First-principles data

## amorphous InGaZnO4 (cooled at 3 K/ps), O atom (bonded to 1 Ga and 2 Zn; to 2 In and 2 Zn without the defect; 1.72 Å from the defect) at an O vacancy (charge +2; the missing O was bonded to 2 Ga and 1 Zn; nearest metals Ga at 1.9 Å, Zn at 1.9 Å, Ga at 2.0 Å, Zn at 3.2 Å and Zn at 3.3 Å)
r²SCAN results
remark: such values missed their lab check; a learned potential made the glass
¹⁷O quadrupolar coupling constant C_Q: 4.96 MHz
asymmetry parameter η of the electric field gradient tensor: 0.17

## amorphous indium-zinc oxide (1:3 In:Zn), O atom (bonded to 2 In and 2 Zn at 1.95 to 2.25 Å), defect-free, melt-quenched sample 1
LAK on r²SCAN geometries results
remark: such values missed their lab check; a learned potential made the glass
¹⁷O quadrupolar coupling constant C_Q: 3.65 MHz

## a-In–Ga–Zn–O with cation ratio In:Ga:Zn = 1:3:2, O atom (bonded to 2 Ga and 2 Zn; 3.96 Å from the defect) at an O vacancy (charge 0; the missing O was bonded to 1 In, 1 Ga and 2 Zn; nearest metals Ga at 1.5 Å, Zn at 1.5 Å, Zn at 2.3 Å, In at 2.7 Å and Ga at 3.4 Å)
LAK on r²SCAN geometries results
remark: such values missed their lab check; a learned potential made the glass
¹⁷O quadrupolar coupling constant C_Q: 1.33 MHz

## a-In–Ga–Zn–O with cation ratio In:Ga:Zn = 2:1:1, O atom (bonded to 2 In and 1 Zn; 2.77 Å from the defect) at an O vacancy (charge 0; the missing O was bonded to 3 In and 1 Zn; nearest metals Zn at 1.8 Å, In at 1.9 Å, In at 2.1 Å, In at 2.2 Å and In at 3.6 Å)
r²SCAN results
remark: such values missed their lab check; a learned potential made the glass; includes a lasting rearrangement of the glass; the sign means little, as η is near 1
¹⁷O quadrupolar coupling constant C_Q: 2.51 MHz
asymmetry parameter η of the electric field gradient tensor: 0.97

## amorphous indium-gallium oxide (2:1 In:Ga), O atom (bonded to 3 In; 2.71 Å from the defect) at interstitial H (charge -1; as H on metal; nearest metals In at 1.9 Å, In at 2.0 Å, In at 2.4 Å, Ga at 2.7 Å and Ga at 3.2 Å)
LAK on r²SCAN geometries results
remark: such values missed their lab check; a learned potential made the glass; usually not the lowest form at this charge
¹⁷O quadrupolar coupling constant C_Q: 2.06 MHz

## a-In–Ga–Zn–O with cation ratio In:Ga:Zn = 5:1:6, O atom (bonded to 2 In and 2 Zn; 3.45 Å from the defect) at interstitial H (charge +1; as a hydroxyl; nearest metals In at 2.5 Å, In at 2.7 Å, In at 2.7 Å, Zn at 2.8 Å and Zn at 3.0 Å)
r²SCAN results
remark: such values missed their lab check; a learned potential made the glass
¹⁷O quadrupolar coupling constant C_Q: 1.89 MHz
asymmetry parameter η of the electric field gradient tensor: 0.12